First-principles data

We ran HISS+SOC on CaCu2Se2 [P-3m1, trigonal] (remark: without LO-TO splitting) and found that its highest optical phonon frequency at Γ is 219 cm⁻¹. When SrAgGa2Sn [Imm2, orthorhombic] is calculated with SevenNet-l3i5 (machine-learned potential), the bulk modulus B is 48 GPa.